Computed values

MgZnSnSiO6 (space group No. 146) | rigid-ion Morse (force field) | volume per atom: 10 Å^3/atom
MgCdIn4O8 (space group F-43m) | DFT-PBEsol | a: 9.089 Å